DFT results

## MgHf23C12N12 (space group Pm)
r²SCAN results
net magnetic moment: 0.00 μB per atom

## trigonal ruthenium sesquisilicide (Ru2Si3) (space group P-3m1)
r²SCAN results
net magnetic moment: 0.00 μB per atom

## NaMgWN3 (space group C2/m)
r²SCAN results
net magnetic moment: 0.00 μB per atom

## trigonal GaTe3 (space group P-3m1)
r²SCAN+D4 results
net magnetic moment: 0.00 μB per atom

## rhombohedral RbHf2Zr2N5 (space group R-3m)
r²SCAN results
net magnetic moment: 0.00 μB per atom

## cubic Y4Si3 (space group I-43d)
r²SCAN results
net magnetic moment: 0.00 μB per atom

## Cs3Mn2Se4 (space group Cmcm)
r²SCAN+rVV10 results
net magnetic moment: 0.00 μB per atom

## tetragonal Ti4VC5 (space group I4/m)
r²SCAN results
net magnetic moment: 0.00 μB per atom